{"formula": "tetragonal HfGeS", "sg": "No. 129", "xc": "r2SCAN+rVV10", "CIELAB a* − b*": 0.6}
{"formula": "hexagonal YGa2", "sg": "No. 191", "case": "element: Ga", "xc": "r2SCAN, harmonic", "lowest zone-center optical phonon frequency from r2SCAN (imaginary modes shown as negative) [cm^-1]": 44, "r2SCAN wavenumber of the highest optical mode at Γ excluding the non-analytical term [cm^-1]": 275, "lowest r2SCAN vibrational frequency among modes that double the unit cell (negative for an imaginary mode) [cm^-1]": 53, "largest imaginary phonon frequency (r2SCAN, given as negative, 0 if none) [cm^-1]": 0, "max. phonon freq. (r2SCAN) [cm^-1]": 282, "average phonon frequency (r2SCAN) [cm^-1]": 148}
{"formula": "monoclinic CdSiAsP", "sg": "No. 9", "case": "carriers: holes", "xc": "full matrix elements in PBEsol, on HSE06's bands", "μh from full matrix elements [cm² V⁻¹ s⁻¹]": 460}
{"formula": "tetragonal Fe3Ni12Rh", "sg": "No. 123", "xc": "r²SCAN", "formation enthalpy [eV/atom]": -0.09}
{"formula": "tetragonal ZrVO4", "sg": "No. 88", "xc": "HSE06", "computed lowest direct bandgap [eV]": 2.17, "computed Eg^SOC [eV]": 2.17}
{"formula": "orthorhombic La2NiN", "sg": "No. 63", "xc": "anisotropic Eliashberg theory in r2SCAN", "Tc (anisotropic Eliashberg, r2SCAN, any SOC correction included) [K]": 1.7}
{"formula": "trigonal Sr2Ga2S5", "sg": "No. 164", "case": "temperature: 300, mass of: Sr, mass: 40.1", "xc": "Boltzmann equation in r2SCAN+rVV10, with Sr's mass set to 40.1", "off-diagonal share of the phonon thermal conductivity at 300 K from r2SCAN Boltzmann transport with one atomic species assigned a different mass [%]": 4.14, "r2SCAN BTE 4ph share of heat-carrying phonon scattering at T = 300 K with mass substitution on one element [%]": 8.8, "phonon mean free path at 50% cumulative lattice thermal conductivity at 300 K (BTE, r2SCAN, one element's mass changed) [nm]": 26.0, "r2SCAN phonon thermal conductivity in the a direction at 300 K from Boltzmann transport theory with one element's mass artificially altered [W/mK]": 6.97, "r2SCAN lattice thermal conductivity κ_lat in the b direction at 300 K from the Boltzmann transport equation with one element's mass altered [W/mK]": 6.97, "κph ∥ c (300 K, phonon BTE, DFT-r2SCAN, modified mass for one element) [W/mK]": 1.61}
{"formula": "orthorhombic barium disilicate", "xc": "r²SCAN", "compression modulus [GPa]": 58}
{"formula": "orthorhombic Sr3Al2N4", "sg": "No. 52", "xc": "HSE06", "net spin moment [μB/atom]": 0.00}
{"formula": "ZnFe2Sb2O8(OH)2", "sg": "P21/c", "xc": "PBEsol+DMFT at 600 K with no U on the anions, paramagnetic, at long wavelengths", "DMFT refractive index n in the long-wavelength limit": 2.068}
{"formula": "trigonal Y3C2", "sg": "No. 164", "xc": "r²SCAN", "calculated density [g/cm3]": 4.54, "E_hull (compound itself excluded from the hull) [meV atom⁻¹]": 11, "energy of cohesion [eV/atom]": 5.95, "total density of states (TDOS) at EF [per eV per atom]": 0.33}
{"formula": "orthorhombic K2ZnTe2", "sg": "No. 72", "xc": "r2SCAN+rVV10", "lattice thermal conductivity κa at 300 K from r2SCAN BTE calculations [W/mK]": 0.96, "κ_lat,b (300 K, BTE, r2SCAN) [W/mK]": 0.76, "r2SCAN BTE lattice thermal conductivity along c at 300 K [W/mK]": 1.63, "phonon mean-free-path at a normalised accumulated thermal conductivity of 0.5 at 300 K (Peierls–Boltzmann equation, r²SCAN) [nm]": 18.8, "mean κ_lat at 300 K with no phonon–isotope scattering (r2SCAN phonon BTE) [W/mK]": 1.12, "four-phonon scattering rate of heat-carrying phonons normalized to their total rate at 300 K (Boltzmann equation, r2SCAN functional) [%]": 9.2}
{"formula": "kyawthuite (bismuth antimonate)", "xc": "HSE06", "computed band gap [eV]": 4.29}
{"formula": "orthorhombic NbPt2", "sg": "No. 71", "xc": "r²SCAN", "calculated density [g/cm3]": 16.90, "E_hull (compound itself excluded from the hull) [meV atom⁻¹]": -47, "energy of cohesion [eV/atom]": 6.68, "total density of states (TDOS) at EF [per eV per atom]": 0.54}
{"formula": "triclinic RbSb2Se4", "sg": "No. 2", "xc": "r²SCAN", "calculated density [g/cm3]": 4.83, "E_hull (compound itself excluded from the hull) [meV atom⁻¹]": -8, "energy of cohesion [eV/atom]": 2.87}
{"formula": "NdCu3Ni4O12", "sg": "Im-3", "xc": "r²SCAN", "formation enthalpy [eV/atom]": -1.29}